DFT results

| Crystal | Space group | Case | Theory | Remark | Misfit volume per Cr solute atom with respect to the pure host [Å^3] |
|---|---|---|---|---|---|
| Cu | Fm3̄m | ordered alloy with chromium at a site fraction x = 1/16 on the copper sublattice, Cu₁₅Cr cell with Im-3m symmetry, no net charge | r²SCAN | good to about 1 Å³ | 4.0 |